NaAg3Cl4 (I-42m) | r2SCAN+rVV10 shifted to the HSE06 gap | refractive index at 589 nm (across c): 2.01 | refractive index at 589 nm (along c): 1.87
C$_{10}$H$_{10}$N$_2$NiS$_8$ (#14) | r2SCAN+rVV10 | hole mass (along b): 0.31 m_e | hole mass (along c): 1.5 m_e
Sc$_2$VPd$_9$ (#123) | r2SCAN | mean Bader charge (Sc): 1.66 e | mean Bader charge (V): 1.29 e | mean Bader charge (Pd): -0.51 e
NpPuO$_5$ (#15) | r2SCAN | electron mass (along c): 3.2 m_e | electron mass (along b): 10 m_e | electron mass (normal to the bc plane): 28 m_e